DFT results

bare W(110), surface W atom (bonded to 10 W, and to O of the adsorbate; 0.1 Å above the adsorbate-free surface's top heavy atom) beside intact adsorbed AlMe2(OiPr), coverage 0.88 per nm² / r²SCAN+rVV10 (remark: at best metastable, as a reacted form is lower) / shortest W–W bond: 2.73 Å / d_max(W–W): 3.22 Å / W(surface)-O(adsorbate) bond distance: 2.08 Å